r²SCAN+rVV10 predicts that trichloro(cyclopentadienyl)hafnium adsorbed on a full inhibitor layer of acetylacetone (enol) (bound by Hacac → C5H7O2* + ½ H2; 2.7 per nm²) on pristine W(110) (1.48 nm² surface unit cell) has a shortest distance from the molecule's Cl to an inhibitor's H of 2.83 Å, a height of the precursor's Hf relative to the undisturbed layer's topmost non-H atom of 3.5 Å and a net Bader charge of the adsorbed molecule of 0.00 e. r²SCAN+rVV10 gives HfCl4 adsorbed on a full inhibitor layer of acetic acid (bound by AcOH → C2H3O2* + ½ H2; 5.6 per nm²) on pristine (100) surface of TiN (1.78 nm² surface unit cell) a shortest distance from the molecule's Cl to an inhibitor's H of 2.74 Å, a height of the precursor's Hf relative to the undisturbed layer's topmost non-H atom of 2.3 Å and a net Bader charge of the adsorbed molecule of 0.01 e. r²SCAN+rVV10 predicts that MoOCl4 adsorbed on a full inhibitor layer of (dimethylamino)trimethylsilane (bound by SiMe3(NMe2) + H* → SiC3H9* + C2H7N; 2.8 per nm²) on amorphous SiO2 with 4.1 OH per nm² (1.45 nm² cell) (remark: one patch of a glass that a learned potential made; the slab has a lower form) has a shortest distance from the molecule's Cl to an inhibitor's H of 2.85 Å, a height of the precursor's Mo relative to the undisturbed layer's topmost non-H atom of 1.4 Å and a net Bader charge of the adsorbed molecule of -0.03 e. r²SCAN+rVV10 predicts that trichloro(cyclopentadienyl)hafnium adsorbed on a full inhibitor layer of acetic acid (bound by AcOH → C2H3O2* + ½ H2; 7.6 per nm²), less one molecule per cell, on bare Ru(0001) (1.57 nm² cell) has a shortest distance from the molecule's Cl to an inhibitor's H of 2.55 Å, a height of the precursor's Hf relative to the undisturbed layer's topmost non-H atom of 2.8 Å and a net Bader charge of the adsorbed molecule of 0.02 e. r²SCAN+rVV10 gives MoCl5 adsorbed on a full inhibitor layer of (dimethylamino)trimethylsilane (bound by SiMe3(NMe2) + H* → SiC3H9* + C2H7N; 3.4 per nm²) on a-TiO2 (4.1 OH/nm²) (1.46 nm² surface unit cell) (remark: one patch of a glass that a learned potential made) a shortest distance from the molecule's Cl to an inhibitor's H of 2.85 Å, a height of the precursor's Mo relative to the undisturbed layer's topmost non-H atom of 1.0 Å and a net Bader charge of the adsorbed molecule of -0.01 e. r²SCAN+rVV10 predicts that MoCl5 adsorbed on a full inhibitor layer of pivalic acid (bound by tBuCOOH → C5H9O* + O* + ½ H2; 2.6 per nm²) on pristine Mo(110) (1.54 nm² surface unit cell) (remark: it binds more strongly between the inhibitors; the adsorbed precursor is ionized, so this holds only at about one per cell) has a shortest distance from the molecule's Cl to an inhibitor's H of 2.62 Å, a height of the precursor's Mo relative to the undisturbed layer's topmost non-H atom of 2.8 Å and a net Bader charge of the adsorbed molecule of -0.61 e. r²SCAN+rVV10 gives HfCl4 adsorbed on a full inhibitor layer of butyltrihydroxysilane (bound by Si(nBu)(OH)3 + NH2* → SiC4H11O3* + NH3; 3.4 per nm²) on amorphous Si3N4 with 4.3 NH2 and 4.3 NH per nm² (1.16 nm² cell) (remark: it binds more strongly between the inhibitors; one patch of a glass that a learned potential made; the slab has a lower form) a shortest distance from the molecule's Cl to an inhibitor's H of 2.11 Å, a shortest distance from the molecule's Hf to an inhibitor's O of 2.11 Å, a height of the precursor's Hf relative to the undisturbed layer's topmost non-H atom of -2.2 Å and a net Bader charge of the adsorbed molecule of -0.13 e.